{"compound": "orthorhombic PtPd₅Sb₂", "space_group": "Pbam, no. 55", "method": "r²SCAN", "unscreened plasma energy of free electrons [eV]": 4.03, "least unscreened plasma energy over polarisations [eV]": 3.96, "lowest plasmon [eV]": 14.03, "sunlight absorbed by an opaque piece [%]": 41, "daylight through a 10 nm film [%]": 14, "width of hyperbolic range [eV]": 0.00}
{"compound": "orthorhombic Ga₅Cu₃Ca", "space_group": "Cmcm, no. 63", "method": "r²SCAN", "unscreened plasma energy of free electrons [eV]": 4.54, "least unscreened plasma energy over polarisations [eV]": 4.06, "lowest plasmon [eV]": 13.70, "plasmonic quality −ε1/ε2 at 633 nm": 0.31, "sunlight absorbed by an opaque piece [%]": 33, "daylight through a 10 nm film [%]": 15}
{"compound": "orthorhombic Al₃Ir₂NiTi₂Zr", "space_group": "Amm2, no. 38", "method": "r²SCAN", "unscreened plasma energy of free electrons [eV]": 1.55, "least unscreened plasma energy over polarisations [eV]": 0.79, "lowest plasmon [eV]": 16.52, "sunlight absorbed by an opaque piece [%]": 43, "daylight through a 10 nm film [%]": 20, "width of hyperbolic range [eV]": 0.00}
{"compound": "hexagonal GaTi₆As₂", "space_group": "P6̄2m, no. 189", "method": "r²SCAN", "unscreened plasma energy of free electrons [eV]": 2.15, "least unscreened plasma energy over polarisations [eV]": 1.55, "lowest plasmon [eV]": 18.45, "plasmonic quality −ε1/ε2 at 633 nm": 0.40, "sunlight absorbed by an opaque piece [%]": 44, "daylight through a 10 nm film [%]": 33}
{"compound": "monoclinic InPt₂PdBa₈", "space_group": "P2/m, no. 10", "method": "r²SCAN", "unscreened plasma energy of free electrons [eV]": 1.72, "least unscreened plasma energy over polarisations [eV]": 1.50, "lowest plasmon [eV]": 5.97, "plasmonic quality −ε1/ε2 at 633 nm": 0.69, "sunlight absorbed by an opaque piece [%]": 49, "daylight through a 10 nm film [%]": 54}
{"compound": "LaY2Se3", "space_group": "Immm", "method": "r2SCAN+rVV10", "unscreened plasma energy of free electrons [eV]": 5.45, "least unscreened plasma energy over polarisations [eV]": 5.11, "lowest plasmon [eV]": 11.72, "plasmonic quality −ε1/ε2 at 633 nm": 1.1, "sunlight absorbed by an opaque piece [%]": 36, "daylight through a 10 nm film [%]": 72}
{"compound": "cubic Mg₂YCa", "space_group": "Fm3̄m, no. 225", "method": "r²SCAN", "unscreened plasma energy of free electrons [eV]": 4.30, "lowest plasmon [eV]": 10.60, "plasmonic quality −ε1/ε2 at 633 nm": 0.34, "sunlight absorbed by an opaque piece [%]": 40, "daylight through a 10 nm film [%]": 38, "mean interband ε2 from 800 to 2500 nm": 23}
{"compound": "tetragonal Pb₃Au", "space_group": "I4̄2m, no. 121", "method": "r²SCAN", "unscreened plasma energy of free electrons [eV]": 3.93, "least unscreened plasma energy over polarisations [eV]": 3.44, "lowest plasmon [eV]": 11.16, "plasmonic quality −ε1/ε2 at 633 nm": 0.72, "sunlight absorbed by an opaque piece [%]": 24, "daylight through a 10 nm film [%]": 15}